Simulation summary

Crystal & Symmetry & Theory & Formation enthalpy [eV atom⁻¹] \\
\hline
ZrGe2O6 & P-31m & DFT (r2SCAN) & -2.4 \\
tetragonal NiTaO₄ & I4₁md & DFT (r2SCAN) & -2.2 \\